DFT results

- transition state of the gas-phase protolysis Mo(N(CH3)2)4 + CH3CH(CH3)OH → Mo(CH3CH(CH3)O)(N(CH3)2)3 + HN(CH3)2, singlet-state reaction: ωB97X-D3(BJ) magnitude of the imaginary frequency 840 cm-1, total Hirshfeld charge on the first reactant's atoms 0.15 e
- transition state of the gas-phase abstraction Cu(iPr-amd) + NH2 → Cu(CH3CH(CH3)NC(CH3)NC(CH3)CH3) + NH3, doublet path; iPr-amd: N,N'-diisopropylacetamidinate: ωB97X-D3(BJ) magnitude of the imaginary frequency 272 cm-1, Cu-N distance (additional bond between the two reactants) 1.87 Å, Cu-N Mayer bond order (additional bond between the two reactants) 0.73, total Hirshfeld charge on the first reactant's atoms 0.23 e, net spin population on the first reactant's atoms 0.81
- TS of the protolysis SiHCl$_3$(g) + PH$_3$(g) → PH$_2$SiHCl$_2$(g) + HCl(g), singlet-state reaction: ωB97X-D3(BJ) magnitude of the imaginary frequency 970 cm-1, Cl-P distance (additional bond between the two reactants) 2.85 Å, Cl-P Mayer bond order (additional bond between the two reactants) 0.21, total Hirshfeld charge on the first reactant's atoms -0.32 e
- transition state for gas-phase ligand exchange between Mo(C$_2$H$_5$)Cl$_3$ and Zn(C$_2$H$_5$)$_2$ to give Mo(C$_2$H$_5$)$_2$Cl$_2$ and Zn(C$_2$H$_5$)Cl, on the triplet surface: ωB97X-D3(BJ) magnitude of the imaginary frequency 100 cm-1, Cl-Zn distance (additional bond between the two reactants) 2.62 Å, Cl-Zn Mayer bond order (additional bond between the two reactants) 0.17, total Hirshfeld charge on the first reactant's atoms 0.04 e, net spin population on the first reactant's atoms 1.91
- transition state for gas-phase ligand exchange between TaH(CH$_3$)$_2$Cl$_2$ and AlH$_3$ to give TaH$_2$(CH$_3$)Cl$_2$ and AlH$_2$(CH$_3$), reaction step 2 of 2 on the singlet potential energy surface: ωB97X-D3(BJ) magnitude of the imaginary frequency 128 cm-1, Ta-Al distance (additional bond between the two reactants) 2.90 Å, Ta-Al Mayer bond order (additional bond between the two reactants) 0.31, total Hirshfeld charge on the first reactant's atoms 0.10 e
- first transition state in the aqueous cleavage of the Hf-O bond of Hf(OH)3-OY(OH)2(H2O) (a cluster model of doped or mixed HfO2) by F⁻, 3 further explicit waters, etchant at 1 mol/L, a path on which the metal first binds the new group; at this point: Hf-F forms: B3LYP-D4/C-PCM magnitude of the imaginary frequency 89 cm-1
- transition state for gas-phase ligand exchange between SnCl$_4$ and SiH(CH$_3$)$_3$ to give SnHCl$_3$ and SiCl(CH$_3$)$_3$, singlet-state reaction: ωB97X-D3(BJ) magnitude of the imaginary frequency 212 cm-1, Sn-Si distance (additional bond between the two reactants) 3.15 Å, Sn-Si Mayer bond order (additional bond between the two reactants) 0.18, total Hirshfeld charge on the first reactant's atoms -0.22 e
- transition state for gas-phase ligand exchange between Hf(CH$_3$O)$_4$ and SiH$_2$Cl$_2$ to give Hf(CH$_3$O)$_3$Cl and SiH$_2$ClOCH$_3$, reaction step 2 of 2 on the singlet potential energy surface: ωB97X-D3(BJ) magnitude of the imaginary frequency 117 cm-1, total Hirshfeld charge on the first reactant's atoms 0.12 e